At the r2SCAN meta-GGA level, Ag₆AsNO₈ [P23, no. 195] (remark: doubtful: it includes the strain energy of another functional's geometry) shows an energy of mixing from Ag3AsO4 and Ag3NO4 in the P-43n structure of 14.45 meV/atom.